Calculated properties

With DFT (PBEsol), we obtain for lattice diffusion of Sn in Mo (remark: the same calculation in r2SCAN missed its lab check) an energy of the substitutional Sn above the most stable state of Sn there of 0.00 eV and an energy of the pair of substitutional Sn and a vacancy on Mo sites above the most stable state of Sn there of 2.34 eV.